First-principles data

When BaNi₂P₂ in I4/mmm, #139 ((001)-plane biaxial strain: +2.4%) is calculated with DFT (PBEsol), the lowest optical phonon at the zone centre (negative if imaginary) is 72.18 cm⁻¹.

When Cs₅K₃S₂Se₂ in Cm, #8 (uniaxial [100] strain of +1.2%) is calculated with DFT (PBEsol), the lowest optical phonon at the zone centre (negative if imaginary) is 34.83 cm⁻¹, the mean electronic relative permittivity is 3.546 and the long-wavelength refractive index (mean over directions) is 1.883.

When VNbGe₄ in C2/m, #12 is calculated with DFT (PBEsol), the formation energy is -0.29 eV/atom.

When GaAl₃BP₅ in R3m, #160 ((0001)-plane biaxial strain: +2%) is calculated with DFT (PBEsol) (remark: doubtful), the mean electronic relative permittivity is 9.640 and the long-wavelength refractive index (mean over directions) is 3.105.

When ZnAsInS4 in Imma is calculated with DFT (r2SCAN), the volume is 21.0 Å³/atom.

We ran hybrid DFT (HSE06) on NbAl2 in Cmmm (remark: without LO-TO splitting) and found that its highest zone-center phonon frequency is 390 cm-1.

We ran PET-MAD-S 1.6+D3(BJ) (machine-learned potential) on HfSi2S6 in P-31m and found that its bulk modulus is 34 GPa.

When Ti₂Co₃Al in P4/mmm, #123 is calculated with DFT (PBEsol), the density is 6.732 g/cm³, the mean distance to the nearest neighbour is 2.508 Å, the lattice constant a is 2.911 Å, the lattice constant c is 8.720 Å and the mean distance from the Co site to its 8 nearest neighbours is 2.520 Å.

We ran DFT (r2SCAN) on K2Bi2O2SSe in P4mm and found that its mean electron effective mass is 0.26 m_e.

When AsTe₂ in C2/m, #12 (in the SbTe₂ lattice) is calculated with rVV10 (remark: without LO-TO splitting), the highest zone-center phonon frequency is 195 cm-1.

When Al3B2P3As2 in R3m (-1.5% biaxial strain in the (0001) plane) is calculated with OFR2, the energy relative to the unstrained cell is 5.374 meV/atom and the mean in-plane stress, positive in tension is -3.159 GPa.

When CaMg₃O₂S₂ in C2, #5 is calculated with DFT (r2SCAN) (remark: without LO-TO splitting), the highest zone-center phonon frequency is 551 cm-1.